DFT results

At the r2SCAN+rVV10 level, Pt(NH3)2(OH)Cl·H2O [P21/c] shows a calculated least direct gap with spin-orbit coupling of 3.13 eV.